Calculations on LaNi5Si3 (Cmcm) with r2SCAN yield a width of hyperbolic range of 0.00 eV and a mean interband ε2 from 800 to 2500 nm of 39.
With r2SCAN, we obtain for WCr2Rh9 (R3m) a field gradient Vzz (W) of -5.19 ×10²¹ V/m² and a field gradient's asymmetry (W) of 0.00.